When an F atom (bonded to Cl, and to Hf of the surface) of intact adsorbed ClF3 on a-HfO2 functionalized with OH at 6.7 groups/nm² (surface coverage 0.84 nm⁻²) is calculated with PBEsol ΔSCF on r2SCAN+rVV10 geometries (remark: not checked against measurements; one small patch, and a learned potential made the glass; at best metastable, as a reacted form is lower; less sure, as electrons probably drifted into a level that the hole pulls down), the core-level F 1s binding-energy shift (relative to F bonded to Cl in gaseous ClF3, 1.71 Å from its heavy neighbour) is -3.36 eV.
We ran HSE06 ΔSCF on r2SCAN+rVV10 geometries on an F atom (in FXe; bonded to Xe; accepting an H bond from O) of reacted XeF2 (split into FXe (on O) and F (on Si)) on dehydrated amorphous SiO2 surface exposing strained silicon atoms and bearing 1.4 free OH groups per square nanometer (surface coverage 0.69 nm⁻²) (remark: not checked against measurements; one small patch, and a learned potential made the glass; the surface is metastable, as it has a lower form; other products may be lower) and found that its core-level F 1s binding-energy shift (relative to F bonded to Xe in gaseous XeF2) is -1.11 eV.
We ran HSE06 ΔSCF on r2SCAN+rVV10 geometries on an F atom (bonded to 2 Al of the surface) of reacted PF5 (split into F4HOP (with OH from the slab, with no bond to the surface) and F (on Al)) on hydroxylated α-Al2O3(0001) slab carrying 15.3 bridging OH groups per square nanometer of surface (surface coverage 0.73 nm⁻²) (remark: not checked against measurements; other products may be lower) and found that its core-level F 1s binding-energy shift (relative to F bonded to P in gaseous PF5, the mean over its unlike such atoms) is -5.49 eV.